## N2 P1 U2 (No. 164)
r²SCAN results
local magnetic moment on U: 1.26 Bohr magnetons
local magnetic moment on P: -0.11 Bohr magnetons
local magnetic moment on N: -0.12 Bohr magnetons
measured: ordered moment = 1.7 μB (for U, 4.2 K)